## monoclinic ZnGaInO4 (P2/m), complex of a F-on-O substitution and F at an interstitial site (F_O–F_i), Ga and Zn ordered in rows, charge +1, spin 1/2, on the O site with 2 Ga and 2 Zn at a mean 1.99 Å, about C1 symmetry, nucleus: In with 6 O at 2.16 to 2.23 Å, 5.15 Å from the atom with the most spin
PBEsol on HSE06 geometries results
quadrupolar coupling constant CQ of ¹¹⁵In: 182 MHz
net spin within the atom's Voronoi cell: -0.001 electrons

## bixbyite In2O3 (Ia-3), Mg on In's site, charge +1, spin 1, on the In site with 6 O at a mean 2.19 Å, about C1 symmetry, nucleus: In with 6 O at 2.12 to 2.32 Å, 4.28 Å from the atom with the most spin
HSE06 results
remark: a lower, rearranged state exists
quadrupolar coupling constant CQ of ¹¹⁵In: -115 MHz
quadrupole asymmetry parameter: 0.43
net spin within the atom's Voronoi cell: 0.000 electrons
Ns↑ − Ns↓ in the atom's PAW sphere: -0.005 electrons
net p-electron spin within the atom's projector augmented-wave sphere: -0.001 electrons
d-projected spin magnetization within the atom's PAW sphere: 0.005 electrons